First-principles data

formula; symmetry; case; functional; remark; result; experiment
Ti2GeWN6; P21/c; -; r²SCAN; -; formation energy -0.83 eV/atom; -
Cu3LaO6; P2_1/c; -; r²SCAN; -; formation energy -1.44 eV/atom; -
CoY; I4_1/amd; double counting: fixed, kelvin: 600; r²SCAN+DMFT at 600 K with a fixed double counting; -; magnetic ions' share of the states at the poorer edge of the gap by DMFT, taken as 0 if there is no gap or a wide band sets it 0.00 %; -
eskolaite (chromic oxide); -; -; r²SCAN; -; "shear modulus 118.2 GPa; Young's modulus 304 GPa"; shear modulus 123.2 GPa (eskolaite, single crystal, 298 K, isotropic average), Young's modulus 276 GPa (probably elevated)
Fe13Co2Rh5; I4/mmm; (105) surface; r²SCAN; -; surface energy 2.62 J/m2; -
AuF7Ru; C2/c; -; r²SCAN+rVV10; -; net magnetic moment 0.00 μB/atom; -
Tc2ZnSi3; Amm2; -; r²SCAN; -; "shear modulus 168 GPa; Young's modulus 402 GPa"; -
CoSn4; Ccce; -; r²SCAN; the magnetic order is undecided; "largest atomic moment 0.50 μB; magnetisation 0.00 T; size of the spin polarisation at Fermi level 0.00 %; lead of parallel spins over the best other order -2 meV per magnetic atom"; -
LiAsF6; R-3; (01-12) surface; r²SCAN; -; surface energy 0.15 J/m2; -
NdO6Sc2Y; Pmn2_1; -; r²SCAN; -; formation energy -3.82 eV/atom; -
GaSi2V; P4_2/mnm; -; r²SCAN; -; "density 4.50 g/cm³; energy above competing phases 369 meV/atom; cohesive energy 4.19 eV/atom; states at Fermi level 0.38 per eV per atom"; -
CuP3S6Se2; P2_12_12; -; r²SCAN; -; formation energy -0.19 eV/atom; -
BiO4Tl; P2_1/c; -; r²SCAN; -; net magnetic moment 0.00 μB/atom; -
thorium nitride iodide; R-3m; -; vdW-DF-cx; -; volume 25.8 Å³/atom; -
osmium monoboride; P-6m2; -; r²SCAN; -; formation energy -0.26 eV/atom; -
Co2Ge5Mn3; P2/m; -; r²SCAN; the magnetic order is undecided; "largest atomic moment 3.26 μB; magnetisation 0.13 T; size of the spin polarisation at Fermi level 3 %; lead of parallel spins over the best other order -3 meV per magnetic atom"; -